First-principles data

DFT (r2SCAN) gives the ScCuAl4 (116) surface (I4/mmm, tetragonal) a specific surface energy of 1.3 J/m².
DFT (r2SCAN) gives the Mg2Al3Si5 (103) surface (P4/mmm, tetragonal) a specific surface energy of 0.5 J/m².
DFT (r2SCAN) gives the ZnSiSbAs (11-1) surface (Cc, monoclinic) (remark: may be polar) a specific surface energy of 0.8 J/m².
DFT (r2SCAN) gives the Fe2IrAg4Au5 (102) surface (P4/mmm, tetragonal) a specific surface energy of 1.4 J/m².
r2SCAN+rVV10 gives the (110) surface of CuAu-I ordered InGaAs2 (P-4m2) a specific surface energy of 0.9 J/m².
DFT (r2SCAN) gives the MnGe2O6 (210) surface (P42/mnm, tetragonal) (remark: may be polar) a specific surface energy of 1.4 J/m².
r2SCAN+rVV10 predicts that the (001) surface of Mg2CuAgSb2 (I-4c2) has a specific surface energy of 0.7 J/m².
DFT (r2SCAN) gives the CsRbZrTe3 (100) surface (P21/c, monoclinic) a specific surface energy of 0.2 J/m².
r2SCAN+rVV10 gives the tetragonal BiOCl (001) surface a specific surface energy of 0.2 J/m².
DFT (r2SCAN) gives the CdZnP4 (102) surface (Pc, monoclinic) a specific surface energy of 0.7 J/m².
DFT (r2SCAN) gives the BeB2CN4 (102) surface (I-42m, tetragonal) a specific surface energy of 2.5 J/m².
DFT (r2SCAN) predicts that the (100) surface of KSr3Ti2Ta2O12 (P4/mmm) has a specific surface energy of 1.2 J/m².
DFT (r2SCAN) gives the (130) surface of Nb3GaC (Cmcm) a specific surface energy of 2.2 J/m².
DFT (r2SCAN) predicts that the CaY4ReIr2AlH24 (0001) surface (R3m, rhombohedral) (remark: may be polar) has a specific surface energy of 0.8 J/m².
DFT (r2SCAN) gives the LiFePtO4 (001) surface (Imma, orthorhombic) a specific surface energy of 1.2 J/m².
DFT-PBEsol gives the CuBe (211) surface (Pm-3m, cubic) a specific surface energy of 2.3 J/m².
DFT (r2SCAN) predicts that the Mg6Cd2SeS7 (201) surface (P-4m2, tetragonal) (remark: may be polar) has a specific surface energy of 0.7 J/m².
DFT (r2SCAN) gives the α-SeO2 (100) surface a specific surface energy of 0.3 J/m².
DFT (r2SCAN) gives the (201) surface of Zr4O5N2 (Fmm2) a specific surface energy of 1.2 J/m².
DFT (r2SCAN) predicts that the (03-32) surface of CoAl5Te3O18 (P321) (no spin) has a specific surface energy of 1.7 J/m².
DFT (r2SCAN) predicts that the (310) surface of Ba4ScNb3O12 (Im-3m) has a specific surface energy of 1.3 J/m².
DFT (r2SCAN) predicts that the (211) surface of Mo2TcSi (P42/mmc) has a specific surface energy of 2.5 J/m².
DFT (r2SCAN) gives the Ta3Tc (102) surface (P4/mmm, tetragonal) a specific surface energy of 2.9 J/m².
DFT (r2SCAN) predicts that the Li2Pd5In2 (301) surface (P4/mmm, tetragonal) has a specific surface energy of 1.1 J/m².